DFT results

Mn₄FePtNi₄ in P4mm, tetragonal by DFT-PBEsol -> calculated band gap Eg 0.00 eV
RbZn₄P₃ in R-3m, rhombohedral, Si atom occupying a P lattice site (4-fold site), 1 in 12 by BLYP (remark: doubtful: the moment doesn't fit the electron count, so bands are partly filled on this k-mesh) -> net spin magnetic moment per cell 0.557 μB, highest spin moment of any atom 0.072 μB
Y₂BiO₂ in I4/mmm, tetragonal, Re atom occupying an Y lattice site, 1 in 10 by DFT-r2SCAN (remark: doubtful) -> highest spin moment of any atom 0.735 μB
Ti₂PdSi₂ in C2/m, monoclinic, neutral Si-on-Pd antisite, 30-atom cell, from the pure elements by PET-OMAD-S (machine-learned potential) -> energy of formation 1.08 eV
ordered Hf₀.₈Zr₀.₂S₂ in P-3m1, trigonal, Nb atom occupying a Hf lattice site (site 1 of 2), 1 in 12 by PBEsol+DMFT -> highest long-lived on-site d-electron moment in the paramagnetic (PM) phase 0.503 μB, maximum instantaneous local moment of a d shell 1.680 μB
Ti₆PdSn in Pm-3, cubic, neutral Ti-on-Sn antisite, 32-atom cell by DFT-r2SCAN -> average outward breathing displacement of the defect's nearest neighbours -0.047 Å, maximum atomic displacement in the host lattice 0.055 Å
HfMoN₂(010) surface in Pnma, orthorhombic, 7.5 Å film by DFT-r2SCAN -> N(E) within ~0.2 eV of EF 0.363 states/eV per atom
D019 Ti₃In in P6₃/mmc, hexagonal, Y atom occupying an In lattice site, 1 in 6 by DFT-r2SCAN -> unit-cell parameter a 5.955 Å, c-axis length 4.794 Å, avg. dopant–NN distance (12 neighbors) 3.018 Å, change in average atomic volume 2.236 %
Li2UN2 in P-3m1, (10-11) surface, 10.5 Å film by SCAN+rVV10 (remark: doubtful: it includes the strain energy of another functional's geometry) -> E_surf 0.98 J m⁻²
BaTiV₂O₈(10-10) surface in P-3m1, trigonal, 4.8 Å film by DFT-HSE06 -> calculated lowest direct bandgap 1.115 eV
InGa4Al3N8 in Cm, neutral Al-on-Ga antisite (site 4 of 4), 32-atom cell, from the pure elements by optB88-vdW (remark: doubtful: it includes the strain energy of another functional's geometry) -> energy of formation -2.21 eV
ordered GaSe₀.₁₂₅S₀.₈₇₅ in Cm, monoclinic by HSE06+D3(BJ) (remark: doubtful: it includes the strain energy of another functional's geometry) -> mixing energy relative to GaSe and GaS in the P-6m2 structure 4.071 meV/atom